Calculated properties

We ran GGA-PBE on a neutral Si monovacancy (V(Si)) (next to 1 Si and 3 Sn) in trigonal Ge2Si3Sn [P3m1] (24-site supercell, all Δμ = 0 relative to the elemental phases) (remark: doubtful: it includes the strain energy of another functional's geometry) and found that its formation energy is 0.84 eV.
When a neutral O monovacancy (V(O)) (next to 1 Sn) in orthorhombic potassium metastannate [Pnma] (24-site supercell, all Δμ = 0 relative to the elemental phases) is calculated with r²SCAN (remark: doubtful: it includes the strain energy of another functional's geometry), the formation energy is 3.01 eV.
When a neutral Ti vacancy (next to 4 C and 2 N) in Ti2CN [P4/mmm] (32-atom cell, from the pure elements) is calculated with LAK (remark: doubtful: it includes the strain energy of another functional's geometry), the formation energy is 5.93 eV.
When a neutral Ge monovacancy (V(Ge)) in rhombohedral GeHfMg2O6 [R3] (40-site supercell, all Δμ = 0 relative to the elemental phases) is calculated with GGA-PBEsol, the formation energy is 10.93 eV.
When a neutral Pd monovacancy (V(Pd)) (10-fold site) in hexagonal AlBBiPd6 [P-6] (27-site supercell, all Δμ = 0 relative to the elemental phases) is calculated with GGA-PBEsol, the formation energy is 1.54 eV.
We ran r²SCAN on a neutral Hf monovacancy (V(Hf)) in orthorhombic HfSi4Ti [F222] (36-site supercell, all Δμ = 0 relative to the elemental phases) (remark: doubtful: it includes the strain energy of another functional's geometry) and found that its formation energy is 3.86 eV.
We ran PW91 on a neutral Au monovacancy (V(Au)) (site 3 of 3) in trigonal Au5CuSn6 [P-3m1] (36-site supercell, all Δμ = 0 relative to the elemental phases) (remark: doubtful: it includes the strain energy of another functional's geometry) and found that its formation energy is 0.21 eV.
When a neutral As self-interstitial (As(i)) in monoclinic Al5As6Ga [C2/m] (36-site supercell, all Δμ = 0 relative to the elemental phases) is calculated with GGA-PBE, the formation energy is 1.49 eV.